r2SCAN+rVV10 with HSE06 band edges run on Fm-3m BaO(100) on Pnma Sb2S3(100) finished: E_v(BaO) - E_v(Sb2S3) = 1.01 eV, E_c(BaO) - E_c(Sb2S3) = 2.45 eV
r2SCAN+rVV10 with HSE06 band edges run on film of RuIn3(100) [P42/mnm] on ZnSiN2(010) [Pna21] finished: E_v(RuIn3) - E_v(ZnSiN2) = 2.17 eV, E_c(RuIn3) - E_c(ZnSiN2) = -2.15 eV
r2SCAN+rVV10 with HSE06 band edges run on film of CuBSe2(110) [I-42d] on MoTe2(0001) [P63/mmc], fit 2 finished: E_v(CuBSe2) - E_v(MoTe2) = -0.421 eV, E_c(CuBSe2) - E_c(MoTe2) = 0.716 eV
r2SCAN+rVV10 with HSE06 band edges run on film of GaSb(100) [F-43m] on YCuO2(11-22) [P63/mmc] finished: E_v(GaSb) - E_v(YCuO2) = 2.24 eV, E_c(GaSb) - E_c(YCuO2) = -1.07 eV
r2SCAN+rVV10 with HSE06 band edges run on film of GeTe(110) [Fm-3m] on SiO2(100) [P41212] finished: E_v(GeTe) - E_v(SiO2) = 4.52 eV, E_c(GeTe) - E_c(SiO2) = -2.75 eV
r2SCAN+rVV10 with HSE06 band edges run on P63mc GaN(10-10) on R-3c LaAlO3(0001), fit 2 finished: E_v(GaN) - E_v(LaAlO3) = 1.66 eV, E_c(GaN) - E_c(LaAlO3) = -0.382 eV
r2SCAN+rVV10 with HSE06 band edges run on film of BaO(100) [Fm-3m] on Ba2PdF6(100) [Cmce] finished: E_v(BaO) - E_v(Ba2PdF6) = 1.94 eV, E_c(BaO) - E_c(Ba2PdF6) = 1.14 eV
r2SCAN+rVV10 with HSE06 band edges run on film of InSe(0001) [P-6m2] on Sr2Ge(100) [Pnma] finished: E_v(InSe) - E_v(Sr2Ge) = -1.24 eV, E_c(InSe) - E_c(Sr2Ge) = -0.922 eV
r2SCAN+rVV10 with HSE06 band edges run on film of CdS(10-10) [P63mc] on MgO(100) [Fm-3m] finished: E_v(CdS) - E_v(MgO) = 0.673 eV, E_c(CdS) - E_c(MgO) = -3.83 eV
r2SCAN+rVV10 with HSE06 band edges run on film of CdBr2(0001) [P63mc] [4H polytype] on CaF2(111) [Fm-3m], fit 2 finished: E_v(CdBr2) - E_v(CaF2) = 1.73 eV, E_c(CdBr2) - E_c(CaF2) = -3.87 eV
r2SCAN+rVV10 with HSE06 band edges run on film of AgIn5Se8(001) [P-42m] on ZnSe(110) [F-43m] finished: E_v(AgIn5Se8) - E_v(ZnSe) = 0.440 eV, E_c(AgIn5Se8) - E_c(ZnSe) = -0.721 eV
r2SCAN+rVV10 with HSE06 band edges run on film of ZnTe(110) [F-43m] on KTbS2(10-14) [R-3m] (remark: 4f levels left out) finished: E_v(ZnTe) - E_v(KTbS2) = 1.20 eV, E_c(ZnTe) - E_c(KTbS2) = 0.0946 eV
r2SCAN+rVV10 with HSE06 band edges run on film of SrCuAs(10-12) [P63/mmc] on CuInSe2(110) [I-42d] finished: E_v(SrCuAs) - E_v(CuInSe2) = 0.797 eV, E_c(SrCuAs) - E_c(CuInSe2) = 0.580 eV
r2SCAN+rVV10 with HSE06 band edges run on film of ZnIn2Te4(100) [I-4] on BP(100) [F-43m] finished: E_v(ZnIn2Te4) - E_v(BP) = 0.248 eV, E_c(ZnIn2Te4) - E_c(BP) = -0.256 eV
r2SCAN+rVV10 with HSE06 band edges run on film of CsF(100) [Fm-3m] on InN(11-20) [P63mc] finished: E_v(CsF) - E_v(InN) = -4.05 eV, E_c(CsF) - E_c(InN) = 2.62 eV
r2SCAN+rVV10 with HSE06 band edges run on film of YPO4(100) [I41/amd] on GaS(0001) [P63/mmc] finished: E_v(YPO4) - E_v(GaS) = -2.35 eV, E_c(YPO4) - E_c(GaS) = 3.24 eV